Simulation summary

BLYP predicts that Pd3Ag2S (space group P4132, #213) has an electronic DOS in a window of about ±0.4 eV centered on the Fermi energy of 0.339 states/eV per atom.
MS-PBEl predicts that a neutral Y-on-Pd antisite in Y2PdAuAl4 (space group Amm2) (32-atom cell) has an electronic DOS in a window of about ±0.4 eV centered on the Fermi energy of 0.373 states/eV per atom.